crystal; space group; system; functional; specific surface energy [J m⁻²]
AlMnTa; Cmcm; (010) slab; r2SCAN; 2.44
PdMn3; P63/mmc; (20-21) slab; r2SCAN; 1.54
Al3Co20B6; Fm-3m; (100) slab; PBEsol; 3.08
Fe3MnTaGe; P63mc; (10-10) slab; r2SCAN+rVV10; 2.51
Mn4Ag2GeTe3; P-4m2; (101) slab; r2SCAN+rVV10; 0.50
Rb3AsTeSeS2; P21/c; (10-1) slab; r2SCAN; 0.18
WV8Ge; R-3m; (01-15) slab; r2SCAN; 2.56
rock-salt VH; Fm-3m; (110) surface; r2SCAN; 2.18